Simulation summary

crystal; system; functional; remark; result
Zn_Zr defect 4.3 Å beneath the Si-terminated (021) surface of ZrSi2; lattice parameters c < a < b; r2SCAN+rVV10 on rescaled rev-vdW-DF2 geometries; "the same calculation in rev-vdW-DF2 missed its lab check on pure metals; not fully relaxed"; "substitutional formation energy E_form (Zn supplied by solid zinc, Zr removed to solid zirconium) 4.66 eV; seg. energy (ref. like site at depth 4.6 Å, negative favors this site) 0.41 eV"
Pd_Ti defect at a depth of 0.6 Å in Si/Ti-terminated C54-TiSi2(131); c > b > a cell setting; RPBE on rescaled rev-vdW-DF2 geometries; the same calculation in rev-vdW-DF2 missed its lab check on pure metals; "substitutional formation energy E_form (Pd supplied by solid palladium, Ti removed to solid titanium) 0.42 eV; seg. energy (ref. like site at depth 4.6 Å, negative favors this site) -0.70 eV"